Calculated properties

At the MACE-MPA-0 (machine-learned potential) level, Nb3Al5 [Pmmm] shows a modulus of rigidity (Hill average) of 68.56 GPa, a Young's modulus (Voigt–Reuss–Hill average) of 179.2 GPa, a polycrystalline Poisson's ratio ν (Hill average) of 0.307, a longitudinal wave velocity of the polycrystalline aggregate of 6.861 km s⁻¹, a v$_{t}$ (polycrystal) of 3.619 km s⁻¹ and a Debye temperature derived from elastic moduli of 474.1 K. At the r2SCAN level, VNbF$_{6}$ [I4/mmm, No. 139] shows a modulus of rigidity (Hill average) of 28.96 GPa, a Young's modulus (Voigt–Reuss–Hill average) of 78.34 GPa, a highest spin magnetic moment among all atomic sites of 2.251 μ_B and a polycrystalline Poisson's ratio ν (Hill average) of 0.353.